Simulation summary

crystal & symmetry & case & method & mean radial displacement of the defect's first coordination shell (positive outward) [Å] & maximum host-atom displacement [Å] \\
\hline
monoclinic Pb$_3$Sn$_2$S$_3$Se$_2$ & Cm & Sn$_\text{Se}$[0] defect (site 1 of 2), 30-atom cell & GGA-PBEsol & 0.005 & 0.095 \\